Simulation summary

formula	space group	system	measured	functional	remark	result
Hg$_{2}$Th	P6$_{3}$/mmc	-3.6% biaxial strain in the (10-10) plane	-	DFT (PBEsol)	-	softest optical mode frequency at q = 0 (negative if unstable) 56.36 cm^-1
GeO$_{2}$Pb	P4/nmm	-	-	WC	doubtful	hole conductivity effective mass (directional harmonic mean) 1.016 m_0
manganese metal	Fm-3m	-	Mn (A12, I-43m): transverse speed of sound 3280 m/s, or 3.28 km/s; Mn (I-43m): Debye temperature 420 K; Mn (α, I-43m): longitudinal speed of sound 5560 m/s (293 K); Mn (α, complex cubic, I-43m): Poisson's ratio 0.24	DFT (PBE)	doubtful	c$_{44}$ 179.4 GPa; Voigt-Reuss-Hill Poisson ratio ν$_{VRH}$ 0.297; isotropic aggregate V$_{P}$ 7.411 km/s; speed of sound (shear waves, polycrystal) 3.985 km/s; Debye temperature from elastic constants 599.2 K
AlAs$_{4}$In$_{5}$N$_{2}$	Pmm2	-	-	SevenNet-l3i5 (machine-learned potential)	-	V/N 22.4 Å³ per atom